pristine W(110), reaction [C5H4N]* + Hf(OtBu)4 → OtBu* + [C5H4N]Hf(OtBu)3* (Hf(OtBu)4 = tetrakis(tert-butoxo)hafnium) at a full inhibitor layer of pyridine (bound by pyridine → C5H4N* + ½ H2; 4.7 per nm²), less one molecule per cell,, A = 1.48 nm² per cell by r2SCAN+rVV10 (remark: not checked against measurements; from a constrained structure, not a true saddle) => transition-state energy (relative to the separated reactants) 2.54 eV, activation barrier (from the adsorbed state) 3.94 eV
amorphous Si3N4 with 4.3 NH2 and 4.3 NH per nm², reaction [C6H5S]* + Mo(CO)6 → [C6H5S]Mo(CO)5* + CO at a full inhibitor layer of benzenethiol (bound by PhSH + NH2* → C6H5S* + NH3; 3.4 per nm²), less one molecule per cell,, 1.16 nm² cell by rev-vdW-DF2//r2SCAN+rVV10 (remark: not checked against measurements; from a constrained structure, not a true saddle; its edge-sharing tetrahedra may be unusually reactive; one patch of a glass that a learned potential made; the slab has a lower form) => transition-state energy (relative to the separated reactants) 1.93 eV, activation barrier (from the adsorbed state) 2.33 eV
bare C54-TiSi2(001), reaction SiMe3(NMe2) → C5H14NSi* + H* (by C-H scission; SiMe3(NMe2) = (dimethylamino)trimethylsilane), 1.57 nm² cell by RPBE//r2SCAN+rVV10 (remark: r2SCAN+rVV10 missed its lab check on barriers; the slab has a lower form) => transition-state energy (relative to the separated reactants) 1.38 eV
OSG network (SiCOH) of composition Si<sub>22</sub>C<sub>22</sub>O<sub>33</sub>H<sub>66</sub> with as many CH3 groups as silicon atoms, reaction Si-O + NH3 → Si-NH2 + H-O of one molecule with one Si-O bond, lowest of all such bonds tested by r2SCAN on r2SCAN+rVV10 geometries (remark: barely checked against measurements; the glass is a bond-switching model; probably about 0.2 eV too low, to judge by coupled cluster on molecules) => transition-state energy (relative to the free gas and the empty glass) 1.12 eV
non-crystalline TiO<sub>2</sub>, reaction Ti-O + HF → Ti-F + H-O of one molecule with one Ti-O bond, one bond selected for low E<sub>product</sub>, r = 1.79 Å, θ(Ti–O–Ti) = 138°, nearest neighbors of attacked Ti: 5 O, of leaving O: 2 Ti by PBE0-D3(BJ) on r2SCAN+rVV10 geometries (remark: barely checked against measurements; a learned potential made the glass; other bonds change too; probably about 0.2 eV too low, to judge by coupled cluster on molecules; the search is unsure in glasses with a metal; the attacked bond doesn't fully break) => transition-state energy (relative to the free gas and the empty glass) 0.43 eV, activation barrier (from the molecule's lowest state beside the bond) 0.64 eV
amorphous SiO2 with 4.1 OH per nm², reaction O-H* + Mo(C6H6)2 → O-Mo(C6H6)(C6H6·H)* at a full inhibitor layer of acetic acid (bound by AcOH + OH* → C2H3O2* + H2O; 3.4 per nm²), less one molecule per cell,, 1.45 nm² cell by HSE06-D3(BJ)//r2SCAN+rVV10 (remark: not checked against measurements; a structure isn't fully relaxed; an unconfirmed saddle; one patch of a glass that a learned potential made; the slab has a lower form) => transition-state energy (relative to the separated reactants) 1.28 eV, shift of the transition-state energy by the inhibitor (inhibited less uninhibited surface, each at its best site) 1.14 eV
non-crystalline Si<sub>2</sub>N<sub>2</sub>O, reaction Si-N + H2 → Si-H + H-N of one molecule with one Si-N bond, one representative bond, length 1.73 Å, reacting Si center with 1 O and 3 N neighbors, departing N with 3 Si at 86° and 119° relative to the bond by rev-vdW-DF2 on r2SCAN+rVV10 geometries (remark: barely checked against measurements; a learned potential made the glass; other bonds change too; probably about 0.2 eV too low, to judge by coupled cluster on molecules; the highest of 3 saddles; the attacked bond doesn't fully break) => transition-state energy (relative to the free gas and the empty glass) 2.62 eV, activation barrier (from the molecule's lowest state beside the bond) 1.73 eV
TiN(111) covered by a complete O layer continuing the N sublattice, with H on one third of the O atoms, reaction Ru(tmm)(CO)3 → Ru(tmm)(CO)2* + CO (Ru(tmm)(CO)3 = tricarbonyl(trimethylenemethane)ruthenium) at a full inhibitor layer of trimethoxy(propyl)silane (bound by Si(nPr)(OMe)3 + H* → SiC5H13O2* + CH4O; 1.8 per nm²), less one molecule per cell,, A = 1.62 nm² per cell by optB88-vdW//r2SCAN+rVV10 (remark: not checked against measurements; a spectator ligand has slipped on or left its metal; from a constrained structure, not a true saddle; other bonds change too; the top may be a constrained point on the way into the layer) => transition-state energy (relative to the separated reactants) 1.09 eV, activation barrier (from the adsorbed state) 2.08 eV, shift of the transition-state energy by the inhibitor (inhibited less uninhibited surface, each at its best site) 0.18 eV